Computed values

| Formula | System | Method | Remark | Result |
|---|---|---|---|---|
| silicon-I | Osᵢ center, charge 0, spin 1, about Td symmetry, nucleus: Si with 4 Si at 2.36 Å, 6.08 Å from the atom with the most spin, mean of 24 alike | HSE | the isotropic part lacks core polarization | weakest principal silicon-29 hyperfine coupling -1.03 MHz; middle principal silicon-29 HFC value by magnitude -1.05 MHz; largest-magnitude principal value of the ²⁹Si hyperfine tensor -1.95 MHz |
| atomic O adsorbate on a bare amorphous InGaZnO₄ slab | 0.86/nm² coverage | r²SCAN+rVV10 | one small patch, and a learned potential made the glass; a bond of the surface opens | net charge of the adsorbed species by Bader partitioning -0.68 e; change in vacuum level on adsorption 0.04 eV; absolute Hirshfeld spin moment of the adsorbate 0.00 μB |
| Al(N(CH3)2)2(Me-amd) adsorbed on Al/Rh-terminated RhAl(110) | Me-amd: N,N'-dimethylacetamidinate | r²SCAN+rVV10//rev-vdW-DF2 | the same calculation in rev-vdW-DF2 missed its lab check | binding energy to the surface (negative if bound) -2.87 eV; formation energy referenced to solid Al and gas-phase CH₄, NH₃ and H₂ 4.90 eV |
| bcc W(110) with one adsorbed S atom per cell | 114 Å² surface cell | r²SCAN + Boltzmann transport | this method missed its lab check | degree of diffuse electron scattering, 1 - p (0 when purely specular) 0.184; resistivity size-effect coefficient per surface, Δρ × t, thick-film limit, average over current directions 2.67 μΩ cm nm; (ρ_film − ρ0)·t/2 for a thick film with two identical surfaces, j ∥ [001] 3.01 μΩ cm nm; (ρ_film − ρ0)·t/2 for a thick film with two identical surfaces, j ∥ [1-10] 2.33 μΩ cm nm; diffuse scattering cross-section per defect, σ_diff 16.3 Å²; rise in ρd above the clean-surface value, normalised to one defect per nm² 2.37 μΩ cm nm |
| 3C-silicon carbide | V_Si-Hᵢ associate, 3C polytype, charge -1, spin 1, about C3v symmetry, nucleus: Si with 4 C at 1.88 to 1.89 Å, 4.65 Å from the atom with the most spin, mean of 6 alike | DD-PBE0 on HSE06 geometries | - | spin density integrated over the atom's Voronoi cell 0.004 electrons |
| Σ13 (31-40) twin boundary in WC-type TaN | - | RPBE | not checked against measurements; a lower structure may exist | work of separation of the interface 3.67 J/m² |
| alpha-quartz silica | Ge_Si-V_O associate, charge +2, atom: Ge with 3 O at 1.67 to 1.69 Å, part of the defect | r²SCAN | - | ground-state partial charge on germanium from Bader analysis 2.44 e |
| Mo(NtBu)2(NMe2)2 adsorbed on hydroxylated α-Al2O3(0001), with 15.3 bridging OH per nm² | coverage 0.73 per nm², intact | r²SCAN+rVV10 | - | shortest nonbonded H···H distance between adsorbate and surface 2.07 angstrom; largest change in C-H bond length on adsorption 0.012 angstrom |